* Sr2GeO4 (strontium orthogermanate) in P21/c, monoclinic, H_O (site 3 of 4), 1 of 16 replaced: HSE lattice constant a 5.865 Å, lattice constant b 7.201 Å, lattice constant c 11.24 Å, mean distance from the doped site to its nearest neighbour 1.815 Å, change in volume per atom 0.101 %
* YGa4Al in Pmma, Cd substituting for Al, 1 in 4: r²SCAN (remark: doubtful) lattice constant a 6.141 Å, lattice constant b 4.136 Å
* CuGe2P3 in Imm2, orthorhombic: r²SCAN lattice constant a 3.784 Å, lattice constant b 11.31 Å, lattice constant c 5.366 Å
* Cu10Sn3 in P63/m, Cd substituting for Sn, 1 in 6: r²SCAN lattice constant a 7.224 Å, lattice constant c 7.927 Å, mean distance from the doped site to its 13 nearest neighbours 2.763 Å, change in volume per atom -0.538 %
* LaCoNiAs2 in Cmme: r²SCAN lattice constant a 5.967 Å, lattice constant b 5.976 Å, lattice constant c 9.399 Å
* Ba3HfTi2O9 in P-3m1, trigonal: GGA-PBEsol lattice constant a 5.698 Å, lattice constant c 6.986 Å
* Li2Cu2TeO6 in C2/m: r²SCAN lattice constant a 5.686 Å, lattice constant b 8.591 Å, lattice constant c 5.356 Å
* Sc3Zn4Si2 in P31m, Ge substituting for Si, 1 in 6: r²SCAN lattice constant a 6.479 Å, lattice constant c 4.082 Å, mean distance from the doped site to its 9 nearest neighbours 2.726 Å, change in volume per atom 0.451 %
* CsNaPb2Br6 in R3, rhombohedral: r²SCAN lattice constant a 7.953 Å, lattice constant c 20.88 Å
* Hf4GaC2Te in Amm2, orthorhombic: r²SCAN lattice constant a 13.51 Å, lattice constant b 3.387 Å, lattice constant c 5.876 Å, density 11.56 g/cm³, mean distance to the nearest neighbour 2.453 Å, mean distance from Ga to its 6 nearest neighbours 2.939 Å
* MgHg2SSe2 in Cmc21, orthorhombic, In_Hg, 1 of 12 replaced: r²SCAN lattice constant a 12.82 Å, lattice constant b 7.386 Å, lattice constant c 6.937 Å, mean distance from the doped site to its 4 nearest neighbours 2.603 Å, change in volume per atom 0.908 %
* MoCoGa in I4mm, tetragonal: GGA-PBEsol lattice constant a 2.760 Å, lattice constant c 10.12 Å